Computed values

According to PBE0-D3(BJ), the gas-phase reaction VI3 → VI2 + I has a V-I distance to the leaving ligand in the reactant of 2.513 Å, a total Wiberg-Mayer bond order to the leaving ligand of 1.00, a relaxed force constant of the bond that breaks of 165 N/m, a Bader charge on the leaving ligand in the reactant of -0.46 e and an electronic dissociation energy to unrelaxed fragments of 249 kJ/mol.